{"compound": "tetragonal CaCoSi", "space_group": "No. 129", "method": "DFT-r2SCAN", "shear modulus [GPa]": 47, "Young's modulus [GPa]": 113}
{"compound": "orthorhombic Hf6S3Si7Zr2", "space_group": "No. 63", "method": "DFT-r2SCAN", "E_f [eV/atom]": -1.09}